Computed values

| crystal | space group | case | expt. | functional | remark | result |
|---|---|---|---|---|---|---|
| low-density a-InGaZnO4 (ρ = 5.53 g/cm³) | - | O atom (neighbours Zn at 1.95 Å (which has 4 O), Zn at 1.96 Å (5 O), In at 2.21 Å (6 O), In at 2.28 Å (6 O)), quenched sample no. 8, free of defects | - | r²SCAN | not checked against measurements; a learned potential made the glass | initial-state O 1s core-level binding energy shift relative to the O average in the defect-free film -0.59 eV |
| adsorption system of H2 on hydroxylated TiO2(001) (anatase), 4.7 terminal OH nm^-2 | - | molecularly adsorbed at 0.78 per nm² | - | HSE06-D3//r2SCAN+rVV10 | not checked against measurements; the real surface's reconstruction is left out | adsorbate binding energy E_b (more negative = stronger binding) -0.11 eV |
| Zr at the coincidence interface of Mo(001) with TiN(001) | - | one solute atom per 0.79 nm², matched at 8:9 surface cells, rotated by 45°, TiN strained by -0.7% and -0.7% | - | r²SCAN | this method missed its lab check; an idealized interface, with no sites tried inside the TiN | Δ(2γ_int) per solute atom in the Rice-Wang model, solute on the Mo fracture surface (negative = embrittling) 0.18 eV; ΔW_sep (solute on the Mo fracture surface) 0.04 J/m² |
| tungsten (W) | Im-3m | (310) surface plane, unreconstructed (110) vicinal | work function 4.5 eV ((310) face, cold field emitter) | GGA-PBEsol | not checked against measurements | vacuum work function 4.17 eV |
| bare Ru(0001) | - | reaction Ru(tmm)(CO)3 → Ru(tmm)(CO)2* + CO* (Ru(tmm)(CO)3 = tricarbonyl(trimethylenemethane)ruthenium) at a full inhibitor layer of (dimethylamino)trimethylsilane (bound by SiMe3(NMe2) → SiC5H14N* + ½ H2; 1.9 per nm²), less one molecule per cell,, 1.57 nm² cell, gas at 10 Pa | - | transition-state theory on r2SCAN+rVV10 | not checked against measurements; no saddle was found; the product can fall back, so it assumes a further step that takes 1 s; the products lie above the transition state; with estimated vibrations | base-10 logarithm of the per-site net rate in s⁻¹ at 150 °C, assuming no competing reactions -3.0; base-10 logarithm of the per-site net rate in s⁻¹ at 250 °C, assuming no competing reactions -2.4; base-10 logarithm of the per-site net rate in s⁻¹ at 350 °C, assuming no competing reactions -2.0 |
| the reaction Ti(CH3)Cl* → Ti(CH3)* + Cl* on N/Ti-terminated TiN(100) | - | - | - | rev-vdW-DF2 | - | transition-state Ti–Cl bond length for the bond being broken 3.83 angstrom; abs(ν_imag) at the TS, rigid slab 63 cm-1; Bader charge on the adsorbate in the transition state (net) -0.31 e; ZPE difference between transition state and initial state -0.02 eV |
| clean silicon (001) surface with a 2×1 reconstruction | - | reaction NH3(g) → NH2* + H* (dissociative adsorption; NH2 goes to the Si atom and H to the Ge atom) at neighbouring atoms of two dimers in one row (bare Si and bare Ge), cell cross-section 2.36 nm² parallel to the surface | - | HSE06-D3(BJ)//r2SCAN+rVV10 | r2SCAN+rVV10 missed its lab check on barriers; a state with two lone dangling bonds may have a lower, spin-polarized form; the adsorbed state is at another site | E_a from the adsorbed state 1.28 eV |
| the asymmetric 48.9° grain boundary (1 -4 0)/(-10 -2 7) (Σ51) in CsCl-type NiAl | - | - | - | GGA-PBEsol | not checked against measurements | specific grain boundary energy 1.18 J/m² |
| the aqueous half-reaction [AuCl2(H2O)2]⁺ + 2 e⁻ ⇌ [AuCl2]⁻ + 2 H2O | - | - | - | PBE0-D3(BJ)/SMD//B3LYP-D4 with no outer waters and a literature proton hydration energy | the same calculation in ωB97M-V/SMD missed its lab check; the method's mean absolute error on like measurements is 0.38 V | E°_red (vs. SHE) 1.65 V |
| 3C-silicon carbide | F-43m | niobium replacing carbon (Nb_C), charge state +3, Nb relaxed off-center, resembling an interstitial–vacancy pair | - | HSE06 | - | on-site spring constant k_min of niobium in the most compliant direction 25.9 eV/Å²; middle eigenvalue of the on-site force-constant matrix of Nb 38.4 eV/Å²; on-site force constant of Nb along the stiffest direction 38.4 eV/Å² |
| RuAl | Pm-3m | free-standing 0.63 nm thick (110) film, 3 atomic layers, with 7.9 O atoms/nm² adsorbed in an ordered layer on the top face, 300 K, current along [001], by projection on atomic spheres | - | r²SCAN | magnetic here, unlike the bulk, perhaps spuriously; functionals differ widely on its moments | ballistic conductance projected onto the O adsorbate, normalized to the total 1.9 %; fraction of the ballistic conductance carried by layer 1 from the top (Al/Ru) 32.3 %; fraction of the ballistic conductance carried by layer 2 from the top (Al/Ru) 37.1 %; fraction of the ballistic conductance carried by layer 3 from the top (Al/Ru) 28.7 % |
| the Si vacancy on Si-terminated C49 HfSi2(021) | - | ideal cut | - | r2SCAN + transition-state theory with r2SCAN vibrations | this method missed its lab check on pure metals' adatoms; another, rearranged cut of this plane is lower; this ideal face wouldn't be stable in equilibrium | lg D_defect (D in cm²/s, 300 °C, ⊥ [100]) -16.6; log₁₀ δD (surface mass transport, cm³/s, 100 °C, across [100], stoichiometric) -40.6; log₁₀ δD (surface mass transport, cm³/s, 300 °C, across [100], stoichiometric) -29.8; log₁₀ δD (surface mass transport, cm³/s, 400 °C, across [100], stoichiometric) -26.8 |
| gaseous SnCl2(py) | - | name: dichloro(pyridine)tin | - | ωB97M-V//ωB97X-D3(BJ) | - | Cl(3p) character of the hole left by vertical ionisation 37 %; Sn(5s) character of the hole left by vertical ionisation 31 %; Sn(5p) character of the hole left by vertical ionisation 24 %; RMS radius of the vertically ionized orbital 2.1 angstrom |
| amorphous ternary oxide containing gallium and zinc in a mole ratio of 1 to 1 | - | Ga atom (neighbours O at 1.85, 1.85 and 1.85 Å; nearest metal Zn at 3.01 Å; 2.0 Å from the defect) with the most spin in its sphere at an O vacancy (charge +1; the missing O was bonded to 3 Ga; nearest metals Ga at 1.8 Å, Ga at 2.0 Å, Ga at 2.1 Å, Zn at 3.3 Å and Zn at 3.6 Å) | - | HSE06 on r2SCAN geometries | a learned potential made the glass; this form is never the stable one in HSE06 | s-orbital spin population in the atom's PAW sphere 0.111 electrons; spin-up minus spin-down p occupancy of the atom's PAW sphere 0.115 electrons; d-orbital spin population in the atom's PAW sphere 0.008 electrons |
| theta-aluminum oxide | C2/m | missing oxygen atom (v_O), charge -1, spin 1/2, on the O site with 3 Al at a mean 1.79 Å, about Cs symmetry, nucleus: Al with 5 O at 1.89 to 2.07 Å, with the most spin | - | DD-PBE0 on HSE06 geometries | the isotropic part lacks core polarization | ²⁷Al isotropic hyperfine coupling constant 790 MHz; axial hyperfine coupling constant b of ²⁷Al with A∥ = a + 2b 22.0 MHz |
| nickel monosilicide (NiSi) | Pnma | substrate-free layer, 1.17 nm thick, parallel to the (010) plane, 7 layers of atoms, upper face decorated with ordered nitrogen adatoms (3.5 nm⁻²), J ∥ [100], T = 300 K | - | r²SCAN | not checked against measurements | ballistic-limit G/W 6.76 G₀/nm; ballistic Landauer conductance per cross-sectional area G/A 0.448 ×10¹⁵ S/m²; ballistic conductance per unit area relative to bulk 0.693; CRTA conductivity divided by the bulk value at identical τ 0.443; fraction of the adsorbate-free film's ballistic conductance along the same lattice direction 0.751 |